[PBEsol] (10-11) HfZr2 surface (P6/mmm, #191), 10.0 Å thick: work function φ = 3.91 eV
[SOGGA] (010) Ti2Ta2Zn surface (Fmmm, #69), 8.7 Å thick (remark: doubtful: it includes the strain energy of another functional's geometry): surface energy per unit area = 2.17 J m-2
[PBEsol] Ba2TiO4 (P21/c), Lu substituting for Ti, 1 in 4: net magnetic moment of the simulation cell (spin only) = 1 μ_B, maximum local spin moment = 0.460 μ_B
[HSE06] (110) Ag2CdGeSe2Te2 surface (Fmm2, #42), 6.1 Å thick: ionization energy = 5.74 eV
[r2SCAN] Sr2Fe2OSe2F2 (I4/mmm, #139), neutral V_Sr, 36-atom supercell, elemental reference states (remark: doubtful: the reference from which the result counts may be unsound): E_form = 5.66 eV
[HSE06] Co4P4TeSe3 (Pc, #7): Voigt–Reuss–Hill shear modulus = 111.3 GPa, E_Hill = 260.2 GPa, excess enthalpy over a mechanical mixture of Pbca CoPSe and Pbca CoPTe = 21.00 meV atom⁻¹, Poisson's ratio νH in the Hill approximation = 0.169, longitudinal sound speed in the polycrystalline material = 6.493 km s⁻¹, aggregate shear-wave velocity VS = 4.100 km s⁻¹
[HSE06] YNiZn11 (P-1, #2), neutral V_Zn (next to 10 Zn), 26 atoms/cell: DOS near EF (about ±0.4 eV) = 0.339 states/eV per atom
[PBEsol] Nb10Ga6C (P-31m), Si substituting for Ga, 1 in 12: substitution energy = -1.02 eV
[HISS] Sn2ZnO3 (Pmmn, #59), 2D sheet, 2L: calculated lowest direct bandgap = 2.559 eV
[PBEsol] Rh3Cu7 (C2/m), (110) surface, 10.5 Å film: work function φ = 4.84 eV
[HSE06] VPd3Cu2, film, in (101) orientation,, ~13 Å thick ({301} of the parent tetragonal lattice), outermost Cu replaced by Zn: work function φ = 4.16 eV
[HSE06] CoNi3 (P-6m2), (11-20) surface, 7.4 Å film (remark: doubtful: the cells may be in different spin or electronic states, so their differences needn't come from the stated change): DOS near EF (about ±0.2 eV) = 0.207 states/eV per atom, spin polarisation of the electronic states near the Fermi level = 12.54 %, maximum local spin moment = 2.207 μ_B
[optB88-vdW] Cs2AgNbSe4 (C2/c, #15), Sb_Se, 1/16 substitution (remark: doubtful: it includes the strain energy of another functional's geometry): substitution energy = 2.43 eV
[r2SCAN+rVV10] K2MnI5 (I4mm, #107): volume = 41.5 A^3/atom
[r2SCAN+rVV10] MgZn3O4 (Cmcm), (100) surface, 7.8 Å film: surface energy per unit area = 3.22 J m-2
[r2SCAN] (0001) Ta2WCo9 surface (P-3m1, #164), 6.2 Å thick: DOS near EF (about ±0.2 eV) = 0.990 states/eV per atom, spin polarisation of the electronic states near the Fermi level = -63.26 %, maximum local spin moment = 1.063 μ_B